First-principles data

When HfMn2Ga5 [I4/mmm] is calculated with r²SCAN (remark: the magnetic order is undecided), the magnetic moment is 0.76 μB per atom.
We ran r²SCAN on AlSiCN [Pmn21] (temperature: 300) and found that its lattice thermal conductivity along c at 300 K by the Boltzmann equation in r2SCAN is 234.38 W/(m K).
We ran r²SCAN on ScHfSn [P63/mmc] and found that its formation energy is -0.45 eV per atom.
When Ba3(BO3)2 [R-3c] is calculated with r²SCAN, the magnetic moment is 0.00 μB per atom.
We ran r²SCAN on La12Ni6Sb [Im-3] and found that its calculated band gap is 0.00 eV.
We ran r²SCAN on Ca2Al3 [Fdd2] and found that its formation energy is -0.28 eV per atom.
We ran strained cells' levels (r2SCAN, without spin-orbit coupling) on PbSiO3 [R-3] and found that its holes' deformation potential is 1.3 eV.
We ran optB86b-vdW on TaGa2 [Cmmm] and found that its volume is 16.1 Å³ per atom.